{"formula": "dimerized Si(100)-(2×1) surface saturated with one H atom per dimer atom", "case": "reaction Si-H* + MoOF4 → Si-(MoOF4·H)*, 1.18 nm² cell", "xc": "r2SCAN+rVV10", "remark": "this method missed its lab check on barriers; an electron probably moves on adsorption", "activation barrier (from the adsorbed state) [eV]": 1.13}